NiAgZn4 in C2/m, (100) surface, 17.2 Å film; OFR2 (remark: doubtful: it includes the strain energy of another functional's geometry); surface energy per unit area 0.96 J/m²